Computed values

We ran harmonic transition-state theory on r²SCAN+rVV10//rev-vdW-DF2 on the bond scission of adsorbed CH2C(CH2)NH that gives CH2C(CH2)N* and H* on copper (111) (remark: the same calculation in rev-vdW-DF2 missed its lab check on barriers) and found that its log10 of the forward rate constant in s⁻¹ (200 °C) is -2.9, its log10 of the forward rate constant in s⁻¹ (300 °C) is -0.1, its log10 of the forward rate constant in s⁻¹ (400 °C) is 1.9 and its log10 of the backward rate constant in s⁻¹ (300 °C, per site at unit coverages) is 3.8.